| Formula | Space group | Method | Result |
|---|---|---|---|
| FeAl | Imma | r2SCAN | transport spin polarisation Pt (negative for minority spin) 0.00 %; minimum plasma frequency over all directions 2.60 eV; maximum plasma frequency over all directions 2.67 eV; ρλ product 21.6 10⁻¹⁶ Ω m²; ρ0λ along the optimal transport axis 21.3 10⁻¹⁶ Ω m²; resistivity–mean free path product along the least favorable axis 22.1 10⁻¹⁶ Ω m² |
| SrLa3Ta2V2O12 | P1 | r2SCAN | atomic volume 12.8 Å³/atom |